First-principles data

Q: What does PET-OMat-S (machine-learned potential) give for V<sub>2</sub>Al<sub>3</sub> (P4<sub>1</sub>32)?
A: The Voigt–Reuss–Hill shear modulus is 63.50 GPa, the E<sub>Hill</sub> is 163.3 GPa, the c<sub>11</sub> is 206.6 GPa, the c<sub>12</sub> is 86.94 GPa, the c<sub>44</sub> is 66.09 GPa and the Hill-averaged Poisson ratio is 0.285.

Q: What does r2SCAN+D3(BJ) give for H4NI (P4/nmm)?
A: The Voigt–Reuss–Hill shear modulus is 8.61 GPa, the E<sub>Hill</sub> is 21.42 GPa, the c<sub>11</sub> is 25.66 GPa, the c<sub>12</sub> is 14.10 GPa, the c<sub>13</sub> is 5.20 GPa and the c<sub>33</sub> is 26.11 GPa.

Task: estimate the DFT (PBEsol) result for Rb<sub>2</sub>Na<sub>4</sub>AsP (Pmm2).
Answer: Voigt–Reuss–Hill shear modulus 9.20 GPa, E<sub>Hill</sub> 23.21 GPa, highest Γ-point phonon frequency of the simulation cell 217.3 cm^-1, E<sub>mix</sub> (ref. RbNa<sub>2</sub>P and RbNa<sub>2</sub>As, both Pmmn) 0.850 meV atom⁻¹, Hill-averaged Poisson ratio 0.261 and longitudinal wave velocity of the polycrystalline aggregate 3.353 km/s

Q: What does SevenNet-l3i5 (machine-learned potential) give for MnFe<sub>3</sub>PdNi<sub>5</sub> (Pmm2)?
A: The Voigt–Reuss–Hill shear modulus is 59.07 GPa, the E<sub>Hill</sub> is 161.1 GPa, the highest Γ-point phonon frequency of the simulation cell is 270.6 cm^-1, the Hill-averaged Poisson ratio is 0.363, the longitudinal wave velocity of the polycrystalline aggregate is 5.592 km/s and the shear sound speed (polycrystalline) is 2.591 km/s.

Q: What does SevenNet-l3i5 (machine-learned potential) give for Ba<sub>8</sub>Ga<sub>3</sub>FeSe<sub>4</sub> (Cm)?
A: The Voigt–Reuss–Hill shear modulus is 11.40 GPa, the E<sub>Hill</sub> is 27.82 GPa, the highest Γ-point phonon frequency of the simulation cell is 265.9 cm^-1, the Hill-averaged Poisson ratio is 0.220, the longitudinal wave velocity of the polycrystalline aggregate is 2.681 km/s and the shear sound speed (polycrystalline) is 1.606 km/s.

Task: estimate the DFT (PBEsol) result for Mg<sub>6</sub>PtGa<sub>2</sub> (P-62m).
Answer: Voigt–Reuss–Hill shear modulus 26.66 GPa, E<sub>Hill</sub> 68.46 GPa, c<sub>11</sub> 109.4 GPa, c<sub>12</sub> 33.67 GPa, c<sub>13</sub> 42.54 GPa and c<sub>33</sub> 51.26 GPa

Task: estimate the PET-OMat-S (machine-learned potential) result for Cr<sub>2</sub>Pd<sub>3</sub>Pt<sub>5</sub> (Pm) (remark: not the ground state).
Answer: Voigt–Reuss–Hill shear modulus 77.14 GPa, E<sub>Hill</sub> 197.1 GPa, highest Γ-point phonon frequency of the simulation cell 208.5 cm^-1, E<sub>mix</sub> (ref. CrPd<sub>4</sub> and CrPt<sub>4</sub>, both I4/m) -14.66 meV atom⁻¹, Hill-averaged Poisson ratio 0.277 and longitudinal wave velocity of the polycrystalline aggregate 4.015 km/s

Task: estimate the PET-OMAD-S (machine-learned potential) result for SrCaPt2Al6 (Amm2).
Answer: Voigt–Reuss–Hill shear modulus 31.78 GPa, E<sub>Hill</sub> 83.61 GPa, highest Γ-point phonon frequency of the simulation cell 341.9 cm^-1, E<sub>mix</sub> (ref. SrPtAl<sub>3</sub> and CaPtAl<sub>3</sub>, both I4mm) 3.217 meV atom⁻¹, Hill-averaged Poisson ratio 0.315 and longitudinal wave velocity of the polycrystalline aggregate 4.561 km/s

Task: estimate the MACE-MPA-0 (machine-learned potential) result for ScGa<sub>2</sub>AlN<sub>4</sub> (Ama2).
Answer: Voigt–Reuss–Hill shear modulus 79.11 GPa, E<sub>Hill</sub> 203.5 GPa, highest Γ-point phonon frequency of the simulation cell 660.4 cm^-1, Hill-averaged Poisson ratio 0.286, longitudinal wave velocity of the polycrystalline aggregate 7.557 km/s and shear sound speed (polycrystalline) 4.137 km/s

Q: What does PET-OMat-S (machine-learned potential) give for NiAu<sub>4</sub>Cu<sub>2</sub> (I4/mmm)?
A: The Voigt–Reuss–Hill shear modulus is 36.84 GPa, the E<sub>Hill</sub> is 101.0 GPa, the c<sub>11</sub> is 173.0 GPa, the c<sub>12</sub> is 110.9 GPa, the c<sub>13</sub> is 119.0 GPa and the c<sub>33</sub> is 138.6 GPa.

Task: estimate the PET-OMAD-S (machine-learned potential) result for Mg<sub>2</sub>Hg<sub>3</sub>Zn<sub>2</sub>Te<sub>7</sub> (Cm).
Answer: Voigt–Reuss–Hill shear modulus 13.41 GPa, E<sub>Hill</sub> 36.21 GPa and Hill-averaged Poisson ratio 0.350

Task: estimate the r2SCAN meta-GGA result for Ba<sub>2</sub>AlSnAs (P2<sub>1</sub>/m).
Answer: Voigt–Reuss–Hill shear modulus 16.71 GPa, E<sub>Hill</sub> 42.20 GPa, Hill-averaged Poisson ratio 0.263, longitudinal wave velocity of the polycrystalline aggregate 3.394 km/s, shear sound speed (polycrystalline) 1.925 km/s and Debye characteristic temperature from elastic data 192.2 K

Task: estimate the SevenNet-0 (machine-learned potential) result for rhombohedral CaN2Sn (R-3m, #166).
Answer: Voigt–Reuss–Hill shear modulus 52.60 GPa, E<sub>Hill</sub> 138.5 GPa, c<sub>11</sub> 208.4 GPa, c<sub>12</sub> 91.70 GPa, c<sub>13</sub> 70.89 GPa and c<sub>33</sub> 250.4 GPa

Task: estimate the PET-MAD-S 1.6 (machine-learned potential) result for Zr<sub>2</sub>TiAl<sub>3</sub> (P6<sub>3</sub>/mmc).
Answer: Voigt–Reuss–Hill shear modulus 68.84 GPa, E<sub>Hill</sub> 168.6 GPa, c<sub>11</sub> 190.0 GPa, c<sub>12</sub> 44.42 GPa, c<sub>13</sub> 67.50 GPa and c<sub>33</sub> 180.8 GPa

Task: estimate the r2SCAN meta-GGA result for LaY<sub>5</sub>C<sub>3</sub>Se<sub>3</sub> (Cm).
Answer: Voigt–Reuss–Hill shear modulus 64.91 GPa, E<sub>Hill</sub> 159.6 GPa, E<sub>mix</sub> (ref. Y<sub>2</sub>CSe and La<sub>2</sub>CSe, both R-3m) 18.61 meV atom⁻¹, Hill-averaged Poisson ratio 0.229, longitudinal wave velocity of the polycrystalline aggregate 5.721 km/s and shear sound speed (polycrystalline) 3.392 km/s

Task: estimate the PET-OMat-S (machine-learned potential) result for MoNiAs (P-62m).
Answer: Voigt–Reuss–Hill shear modulus 73.00 GPa, E<sub>Hill</sub> 194.7 GPa, c<sub>11</sub> 288.8 GPa, c<sub>12</sub> 144.5 GPa, c<sub>13</sub> 153.2 GPa and c<sub>33</sub> 271.3 GPa

Q: What does SevenNet-l3i5 (machine-learned potential) give for Ta2Mo (P4/nmm)?
A: The Voigt–Reuss–Hill shear modulus is 28.18 GPa, the E<sub>Hill</sub> is 80.81 GPa, the c<sub>11</sub> is 257.3 GPa, the c<sub>12</sub> is 183.1 GPa, the c<sub>13</sub> is 175.0 GPa and the c<sub>33</sub> is 254.9 GPa.

Task: estimate the PET-OMat-S (machine-learned potential) result for Ca<sub>2</sub>FeRu<sub>3</sub>Si<sub>2</sub>P<sub>2</sub> (C2).
Answer: Voigt–Reuss–Hill shear modulus 75.36 GPa, E<sub>Hill</sub> 184.8 GPa, highest Γ-point phonon frequency of the simulation cell 413.4 cm^-1, E<sub>mix</sub> (ref. CaFe<sub>2</sub>SiP and CaRu<sub>2</sub>SiP, both I4mm) 13.42 meV atom⁻¹, Hill-averaged Poisson ratio 0.226 and longitudinal wave velocity of the polycrystalline aggregate 6.096 km/s

Q: What does DFT (PBEsol) give for Ga<sub>3</sub>SiCN<sub>3</sub> (Pm)?
A: The Voigt–Reuss–Hill shear modulus is 124.6 GPa, the E<sub>Hill</sub> is 308.8 GPa, the Hill-averaged Poisson ratio is 0.239, the theoretical Vickers hardness (H<sub>v</sub>, empirical model) is 18.82 GPa, the longitudinal wave velocity of the polycrystalline aggregate is 8.140 km/s and the shear sound speed (polycrystalline) is 4.767 km/s.

Task: estimate the DFT (PBEsol) result for Zn<sub>2</sub>SnSiN<sub>4</sub> (Pmn2<sub>1</sub>).
Answer: Voigt–Reuss–Hill shear modulus 87.45 GPa, E<sub>Hill</sub> 225.2 GPa, Hill-averaged Poisson ratio 0.288, longitudinal wave velocity of the polycrystalline aggregate 7.037 km/s and shear sound speed (polycrystalline) 3.840 km/s

Task: estimate the SevenNet-l3i5+D3(BJ) (machine-learned potential) result for In<sub>2</sub>Se<sub>2</sub>S<sub>3</sub> (C2/m).
Answer: Voigt–Reuss–Hill shear modulus 8.72 GPa, E<sub>Hill</sub> 23.15 GPa, highest Γ-point phonon frequency of the simulation cell 297.3 cm^-1 and Hill-averaged Poisson ratio 0.327

Q: What does SevenNet-0 (machine-learned potential) give for Ba<sub>3</sub>Nb<sub>2</sub>SnO<sub>9</sub> (P-3m1)?
A: The Voigt–Reuss–Hill shear modulus is 69.29 GPa, the E<sub>Hill</sub> is 174.5 GPa, the highest Γ-point phonon frequency of the simulation cell is 581.9 cm^-1, the E<sub>mix</sub> (ref. BaSnO<sub>3</sub> and BaNbO<sub>3</sub>, both Pm-3m) is 11.20 meV atom⁻¹, the Hill-averaged Poisson ratio is 0.259 and the longitudinal wave velocity of the polycrystalline aggregate is 5.723 km/s.

Q: What does rigid-ion Morse (force field) give for Sr<sub>2</sub>SiO<sub>4</sub> (Fddd)?
A: The Voigt–Reuss–Hill shear modulus is 26.70 GPa, the E<sub>Hill</sub> is 71.12 GPa, the Hill-averaged Poisson ratio is 0.332, the longitudinal wave velocity of the polycrystalline aggregate is 5.113 km/s, the shear sound speed (polycrystalline) is 2.565 km/s and the Debye characteristic temperature from elastic data is 342.6 K.

Task: estimate the r2SCAN meta-GGA result for V2OH4 (C2/m).
Answer: Voigt–Reuss–Hill shear modulus 81.24 GPa, E<sub>Hill</sub> 207.0 GPa, Hill-averaged Poisson ratio 0.274, longitudinal wave velocity of the polycrystalline aggregate 7.933 km/s, shear sound speed (polycrystalline) 4.426 km/s and Debye characteristic temperature from elastic data 767.9 K